DFT results

With DFT-HSE06, we obtain for a Si_Al-Ca_Al pair in sapphire (aluminum oxide) a total magnetization for charge state q = 0 of 0 μ_B.